| crystal | space group | system | theory | remark | highest optical phonon frequency at Γ [cm-1] |
|---|---|---|---|---|---|
| Ga3NSb2 | I-4m2 | on the lattice of In3NSb2 | DFT-PBEsol | without LO-TO splitting | 289 |
| Ag2GeSTe2 | P3m1 | - | PET-OMat-S (machine-learned potential) | without LO-TO splitting | 197 |
| Mo2Nb2CN3 | Pmm2 | - | PET-OMat-S (machine-learned potential) | without LO-TO splitting | 634 |
| SnSSe | I41md | under uniaxial strain of +1% in the [110] direction | DFT-PBEsol | without LO-TO splitting | 297 |